Calculated properties

## an O vacancy with added Cl near the interface of Si4O5N2 on Si(001), 0.3 Å into the amorphous Si4O5N2 from interface 1
DFT-r2SCAN results
remark: one site in one model; the passivant doesn't stay bonded at the defect; its depth differs with its charge; the same calculation in HSE06 missed its lab check
thermodynamic transition level ε(0/-1) relative to the Si valence band maximum: 0.53 eV

## missing O atom with added H near the SiO2/Si(001) interface (model 3), 0.3 Å deep in Si, measured from interface 1
DFT-HSE06 results
remark: one site in one model; this method missed its lab check
thermodynamic transition level ε(+1/-1) relative to the Si valence band maximum: 0.77 eV

## B on Si's site with added H near the interface of HfO2 on Si(001), 0.0 Å into the amorphous HfO2 from interface 1, the upper (001) face of Si against HfO2
DFT-r2SCAN results
remark: one site in one model; one charge is only metastable; the passivant doesn't stay bonded at the defect; the same calculation in HSE06 missed its lab check
thermodynamic transition level ε(0/-1) relative to the Si valence band maximum: 1.80 eV
thermodynamic transition level ε(0/-2) relative to the Si valence band maximum: 0.96 eV

## O interstitial near the interfaces of HfO2 on SiO2 on Si(110), 3.5 Å into the amorphous HfO2 from interface 3, the second interface of SiO2 with HfO2, bonded to 1 Hf + 1 Si at charge 0, bonded to 2 Hf + 1 Si at charge -2
DFT-HSE06 results
remark: one site in one model; one charge is only metastable; the defect moves or rebonds away from this site; its depth differs with its charge; this method missed its lab check
thermodynamic transition level ε(0/-2) relative to the Si valence band maximum: -0.03 eV
(0/-2) charge transition level below the CBM of Si: 1.15 eV
0/-2 CTL referenced to the VBM of amorphous HfO2: 2.56 eV
trap level (0/-2) below E_C of a-HfO2: 3.00 eV
0/-2 CTL referenced to the VBM of amorphous SiO2: 3.21 eV
trap level (0/-2) below E_C of a-SiO2: 4.26 eV